Computed values

gaseous MgCl, name: magnesium monochloride
functional: ωB97M-V//ωB97X-D3(BJ)
weight of Mg-centered 3s orbitals in the vertical-ionization hole orbital: 76 %
weight of Cl-centered 3p orbitals in the vertical-ionization hole orbital: 12 %
vacated-MO fraction outside the free atoms' occupied AO shells (vertical ionization): 10 %
root-mean-square radius of the orbital emptied on vertical ionisation: 1.9 Å

gaseous MgF, name: magnesium monofluoride
functional: ωB97M-V//ωB97X-D3(BJ)
weight of Mg-centered 3s orbitals in the vertical-ionization hole orbital: 81 %
weight of F-centered 2p orbitals in the vertical-ionization hole orbital: 5 %
vacated-MO fraction outside the free atoms' occupied AO shells (vertical ionization): 12 %
root-mean-square radius of the orbital emptied on vertical ionisation: 1.8 Å